crystal; space group; case; theory; remark; result
the reaction CH3CH2I* → C2H5* + I* on Mo(110) precovered with 10.7 F per nm²; -; 1.12 nm² cell; harmonic transition-state theory on RPBE//rev-vdW-DF2; "the layer rearranges into a higher form than its reference, and a lower one may exist; the layer has a lower arrangement that the search missed; further bonds break past the saddle"; log10 of the backward rate constant in site⁻¹ s⁻¹ at 300 °C and unit coverages 0.1
α-alumina; R-3c; nearest-neighbor Ge_Al–Ge_Al pair, charge +1, spin 1/2, about C3 symmetry, nucleus: Al with 6 O at 1.83 to 2.00 Å, 3.4 Å from the atom with the most spin, mean of 3 alike; HSE; "this charge is never the stable one; the isotropic part lacks core polarization"; "a_iso(²⁷Al) 4.53 MHz; ²⁷Al dipolar hyperfine coupling b (A_∥ = a_iso + 2b) 0.80 MHz"
aminated monoclinic HfO2(001) slab with 3.8 NH2 and 3.8 OH per nm², both in bridge sites; -; "Hf atom (in C8H25HfN4; bonded to 4 N, and to O and N of the surface) of reacted Hf(NMe2)4 (turned into C8H25HfN4 (with H from the slab, on N and O)), surface coverage 0.95 nm⁻²"; HSE06 ΔSCF on r²SCAN+rVV10 geometries; "its lab check passed, but had no case like this; the surface is metastable, as it has a lower form; its calibration, in a metal, may not carry over; other products may be lower; less sure for a transition metal in a compound"; BE(Hf 4f7/2) relative to E_vac of the surface prior to adsorption (single-line experimental calibration) 20.00 eV
the reaction SiF2CH3* → CH3* + SiF2* on Co/Si-terminated CoSi2(110); -; -; harmonic transition-state theory on RPBE//rev-vdW-DF2; -; "log₁₀ of the forward rate constant k_f (s⁻¹) at 200 °C 1.9; log₁₀ of the forward rate constant k_f (s⁻¹) at 300 °C 3.6; log₁₀ of the forward rate constant k_f (s⁻¹) at 400 °C 4.9; log10 of the backward rate constant in site⁻¹ s⁻¹ at 300 °C and unit coverages 6.9"
Si3H8* scission to SiH3SiHSiH3* + H* on Si-terminated RhSi (011) (MnP structure type, axis convention b < a < c) precovered by 8.8 Cl nm⁻²; -; cell cross-section 1.58 nm^2; harmonic transition-state theory on RPBE//rev-vdW-DF2; "the barrier may be far too high, as the path may not begin at the reactant's lowest pose; the layer rearranges into a higher form than its reference, and a lower one may exist; the barrier may be too low, as DFT didn't follow the whole path; the reactant is unbound in this method, so this means little"; "log₁₀ of the forward rate constant k_f (s⁻¹) at 200 °C 0.7; log₁₀ of the forward rate constant k_f (s⁻¹) at 300 °C 2.7; log₁₀ of the forward rate constant k_f (s⁻¹) at 400 °C 4.1"
an intermediate of the gas-phase ligand exchange Sc(acac)3 + BH3 → ScH(acac)2 + BH2OC(CH3)(CHC(CH3)(O)); -; "singlet, with both the old and the new bonds; acac: acetylacetonate"; ωB97X-D3(BJ); -; "relative entropy at 298 K and 1 bar (vs. separated reactants) -157.6 J/(mol K); internuclear distance R(Sc–B) of the additional bond between the two reactant fragments 2.80 Å; Mayer bond order for the additional inter-reactant Sc-B bond 0.14; Σq_Hirshfeld (atoms of reactant 1) 0.29 e"
ordered Hf0.5Zr0.5O2; Pc; nearest-neighbor Sr_Hf–V_O pair, polar orthorhombic phase, Hf and Zr in alternate (001) planes, charge -1, spin 1/2, on the O site with 2 Hf and 1 Zr at a mean 2.11 Å, about C1 symmetry, nucleus: O with 2 Hf at 2.12 to 2.24 Å and 2 Zr at 2.15 to 2.21 Å, 2.21 Å from the atom with the most spin; r²SCAN on HSE06 geometries; in a test radical the isotropic part was over 25% off the all-electron value; "¹⁷O A_iso -12.7 MHz; electron–nuclear dipolar coupling constant T for ¹⁷O (A∥ = A_iso + 2T) -1.62 MHz"
substitutional Zr on the Nb site in amorphous NbN; -; average over sites; PBEsol on r²SCAN geometries; "not checked against measurements; a learned potential made the glass"; E_sub (vs. bulk Zr and bulk Nb) -1.05 eV
B at the Σ19 (116)[1-10] symmetric tilt grain boundary in bcc W; -; preferred segregation site, areal solute density 1/0.62 nm⁻²; r²SCAN; -; "nearest W neighbour distance from the B solute 2.29 Å; net Bader charge of the B solute -1.14 e; site volume of the B solute from Voronoi tessellation 11.8 Å3"
amorphous In-Ga-Zn-O (In:Ga:Zn = 3:1:2); -; "In atom (bonded to 5 O; 2.58 Å from the defect) at an O vacancy (charge +2; the missing O was bonded to 3 In; nearest metals In at 2.5 Å, In at 2.6 Å, In at 3.0 Å, Zn at 3.2 Å and Zn at 3.4 Å)"; r²SCAN; "not checked against measurements; a learned potential made the glass; without the cell's charged background, about 0.2 eV higher per unit of positive charge; with the core hole its sign may differ"; "initial-state In 1s core-level shift (CLS) from the mean In binding energy in the defect-free film -0.05 eV; In 1s binding energy shift in the initial-state approximation, relative to the same atom without the defect -0.22 eV"
cubic TiC (titanium carbide); Fm-3m; point defect Rh_C, element-rich limits at μ_i = μ_i(pure element) or where a vacancy formation energy reaches zero, other compounds neglected; r²SCAN; not checked against measurements; "Rh impurity formation energy in the Ti-rich limit, referenced to bulk Rh 4.28 eV; Rh impurity formation energy in the C-rich limit, referenced to bulk Rh 5.08 eV"
the gas-phase dissociative electron attachment e⁻ + BH2(NiPr2) → BH2 + NiPr2⁻; -; -; r²SCAN-D4//ωB97X-D3(BJ); not checked against measurements; E_th (thermochemical, 0 K) 4.57 eV
amorphous In-Ga-Zn-O (In:Ga:Zn = 4:1:1); -; "In atom (bonded to 6 O; 2.67 Å from the defect) at two interstitial H from a split H2 (charge 0; as one H on metal and a hydroxyl; the metals nearest to either H are In at 1.8 Å, In at 2.6 Å, In at 2.6 Å, In at 2.6 Å and In at 2.7 Å)"; LAK on r²SCAN geometries; "such values missed their lab check, which had only other elements; a learned potential made the glass"; ¹¹⁵In quadrupolar coupling constant C_Q -163 MHz
Si(100)-(2×1):H with one H per dimer Si atom; -; one impact of a neutral 50 eV Ar atom, incident 75° off normal, on a line 1.61 Å from H 1.4 Å above the top and 0.75 Å from H 1.4 Å above the top, slab at 0 K, depth measured down from the highest host atom, negative above it; r²SCAN molecular dynamics; one trajectory, not a mean; projectile KE after 175.3 fs 35.86 eV
monoclinic As2Se3 (arsenic triselenide); C2/m; point defect Er_As, 4i site, CN = 6 (Se), d_avg = 2.68 Å, each μ equal to that of the pure element; r²SCAN+rVV10 with HSE06 band edges; "the guest's 4f shell is frozen; not checked against measurements"; "energy of defect formation with the Fermi level at the gap centre -4.72 eV; favoured charge state with the Fermi energy at the middle of the band gap 0.00 e"
near-interface oxygen vacancy in a-La2O3/a-HfO2; -; distance to interface 1 = 1.3 Å, in a-HfO2, neighbors 3 × Hf, 1 × La, E_F − E_VBM(a-La2O3) = 0, μ from the O2 molecule; HSE; "one site in one model; not converged with the cell's size; not checked against measurements"; formation energy (q = -2) 14.76 eV